Relaxed structures from a DFT study of the aqueous cleavage of the Si-Si bond of Si(SiH3)2(OH)-SiH3 (a cluster model of silicon) by NH3; 3 further explicit waters

They can include metastable forms and fragments. Learned potentials proposed many of the starting structures.

An intermediate (19 H, 1 N, 4 O and 4 Si atoms, singlet), relaxed in B3LYP-D4 in a continuum of water:
28
pbc="F F F"
O 0.845 0.837 0.322
Si 0.182 -0.406 -0.621
Si 0.934 -0.823 -2.811
Si -1.9 -1.351 -0.072
Si 1.474 -2.239 0.354
N -0.942 1.351 -1.433
O -2.929 2.314 0.727
O 2.982 0.451 1.979
O -0.724 1.897 2.304
H 1.628 0.602 0.876
H 2.319 -0.294 -2.975
H 0.104 -0.22 -3.892
H 0.996 -2.291 -3.052
H -1.871 -2.823 -0.3
H -2.183 -1.137 1.376
H -3.056 -0.799 -0.834
H 2.955 -2.158 0.137
H 1.309 -2.41 1.833
H 1.073 -3.554 -0.236
H -0.298 2.083 -1.742
H -1.522 1.101 -2.238
H -1.57 1.776 -0.736
H -2.184 2.202 1.367
H -3.119 3.263 0.729
H 2.749 -0.041 2.783
H 3.751 -0.02 1.622
H -0.858 1.174 2.934
H -0.145 1.516 1.598
